Simulation summary

Q: What does PET-OMat-S (machine-learned potential) give for ZnSiN2 [P3m1] (-0.75% biaxial strain in the (0001) plane) (remark: without LO-TO splitting)?
A: The top optical phonon is 982 cm⁻¹.

Task: estimate the PBE result for CdZnO2 [R-3m].
Answer: density 7.332 g/cm³, mean distance to the nearest neighbour 2.242 Å, lattice constant a 3.212 Å, lattice constant c 15.96 Å and shortest distance from Cd to another atom 2.372 Å